BiGa$_{2}$Mg$_{5}$ in I4/mmm, tetragonal, ε$_{biax}$ = +1.6% in the (001) plane, all other strains zero by DFT-LDA → density of electronic states g(E) within roughly 0.2 eV on either side of the Fermi level 0.414 states/eV per atom
Al$_{12}$NiPt in P$\bar{1}$, triclinic by EAM (force field) → cell volume per atom 15.8 Å^3/atom